Computed values

crystal  symmetry  theory  net spin moment [μ_B/atom]
Ni₂Ir₃CoSi₃  P3m1, No. 156  DFT (LDA)  0.1